DFT results

Crystal	Symmetry	Functional	Vzz(N) [10²¹ V/m²]	EFG asymmetry parameter η at N	Highest nuclear quadrupole resonance frequency of nitrogen-14 [MHz]
(C3H7N6)2Cl2·H2O	Cmc21	r²SCAN+D4	-7.41	0.29	3.015